## Mg2CdZn3O6 (Cm), -0.75% uniaxial strain along [001]
vdW-DF-cx results
electron effective mass: 0.20 m₀

## gamma-silicon nitride, at 20 GPa
vdW-DF results
remark: doubtful: it includes the strain energy of another functional's geometry
enthalpy with the I-43d phase taken as zero: -74.82 meV per atom

## BaSrTi2O6 (BST50) (Fm-3m), +1% uniaxial strain along [110], other dimensions held
DFT-PBE results
electron effective mass: 0.60 m₀

## ordered In0.8Ga0.2Sb (R3m), -1% uniaxial strain along [11-20]
DFT-PBE results
remark: doubtful: the k-mesh, or the interpolation on it, may be too coarse
electronic density of states near the Fermi level (within about 0.2 eV): 0.028 states/eV per atom